Compound & Symmetry & System & Functional & Remark & Result \\
\hline
tetragonal YRh2Sn(100) surface & I4/mmm & 11.1 Å thick layer & GGA-PBEsol & - & average DOS within approximately ±0.2 eV of the Fermi level 0.416 states/eV per atom \\
tetragonal Al2SbBi(110) surface & I-42d & 8.8 Å thick layer & GGA-PBEsol & - & surface energy per unit area 0.54 J/m^2 \\
tetragonal Ni5Sn7 & I4mm & - & HSE & - & average DOS within approximately ±0.4 eV of the Fermi level 0.295 states/eV per atom \\
cubic CdSe (cadmium selenide) & Fm-3m & chromium dopant on a cadmium site, 1 out of 27 & AK13 & doubtful: the moment doesn't fit the electron count, so bands are partly filled on this k-mesh & net magnetic moment of the simulation cell (spin only) 3.338 Bohr magnetons; largest single-site spin moment (m_max) 3.395 Bohr magnetons \\
MoCo8 & I4/mmm & - & GGA-PBEsol & - & cell volume per atom 10.7 A^3/atom \\
orthorhombic ZrV3Mo2Ge4 & Amm2 & - & r²SCAN & - & theoretical E_gap 0.00 eV \\
tetragonal BaAu2(110) surface & I41/amd & 6.3 Å thick layer & GGA-PBEsol & - & theoretical E_gap 0.00 eV \\
Ca2ZnSn & P4/mmm & neutral Ca vacancy, 32-atom cell, from the pure elements & optB88-vdW & doubtful: it includes the strain energy of another functional's geometry & formation energy 2.13 eV \\